Calculated properties

Q: What does PBEsol give for manganese incorporated on the nickel sublattice (site 1 of 2) in BaNi₄O₈ (space group R3̄m) (1 in 8)?
A: The net spin moment of the cell is 6.426 μB and the largest spin moment on one atom is 2.416 μB.

Q: What does r2SCAN give for BaCaCdAsBi (space group Cmc2₁)?
A: The mean electron effective mass is 0.12 m_e.